Simulation summary

We ran DD-PBE0 + transition-state theory with r²SCAN prefactors on interstitial H in amorphous In-Si oxide (In:Si = 5:1) (155-atom sample no. 3) (remark: a learned potential made the glass; the activation energy is too high, to judge by measurements on In-Ga-Zn oxides) and found that its log10 D (cm²/s) at 400 °C, E$_F$ at the CBM, with trapping in charge state -1 is -12.2.